DFT results

[rev-vdW-DF2] Al(CH₃)₂Cl adsorbed on the CH₃CH(CH₃)O-precovered Al-terminated Al₃Ti(110) surface (3.6 CH₃CH(CH₃)O/nm²), cell cross-section 1.4 nm^2 (remark: the layer rearranges into a higher form than its reference, and a lower one may exist; an adsorbed state may be short-lived): shortest bond from adsorbate Cl to surface Al = 2.52 Å, longest Al-C bond length within the adsorbate = 1.99 Å, Al-Cl bond length within the adsorbate = 2.31 Å
[r2SCAN+rVV10] SiHCl3 adsorbed on bare AlN(10-10), coverage 1.08 per nm², intact (remark: partly dissociated, with a bond stretched by over 18%; at best metastable, as a reacted form is lower in r2SCAN+rVV10): shortest bond from adsorbate Cl to surface Al = 2.26 Å, shortest bond from adsorbate Si to surface N = 1.72 Å, shortest bond from adsorbate H to surface Al = 1.72 Å, largest change in Si-Cl bond length on adsorption = 0.484 Å, largest change in Si-H bond length on adsorption = 0.236 Å
[rev-vdW-DF2] TiCpCl3 adsorbed on Al-terminated γ-TiAl(110) precovered with 7.3 Cl per nm², cell cross-section 1.37 nm^2 (remark: the surface itself rearranges; the layer rearranges into a lower form than its reference; the search may have missed a lower arrangement of the layer; may include a further rebuilding of the surface; the layer is metastable): shortest bond from adsorbate Cl to surface Al = 2.44 Å, longest Ti-C bond length within the adsorbate = 2.36 Å, C-C bond length within the adsorbate = 1.42 Å, longest Ti-Cl bond length within the adsorbate = 2.34 Å